First-principles data

According to rev-vdW-DF2, Co(CH2CHCH2)(CO)3_ads on cobalt (0001) (remark: a ligand is bound by another atom than usual) has a maximum Co-C bond length within the adsorbate of 2.03 Å.